Simulation summary

With DFT-PBEsol, we obtain for the band of the skeletal bend at CH bonded to two C and Hf (mixed with the skeletal bend at Hf bonded to five C and three O; bend of CH bonded to two C and Hf; 2 modes per cell) at the reacting site after the step O-H* + (O)2Hf(C5H5)(NMe2)* → (O)3Hf(C5H5)* + HNMe2 (earlier: HfCp(NMe2)3 binds at O-H and loses NMe2 as HNMe2, then the grafted group loses NMe2 as HNMe2 to another O-H) on amorphous SiO$_2$ with a surface OH density of 4.1 nm⁻² (1.5 nm² surface cell) (remark: not checked against measurements; one small patch, and a learned potential made the glass; the product may have lower forms) an infrared intensity (per cell, field normal to the surface) of 0.3 km/mol.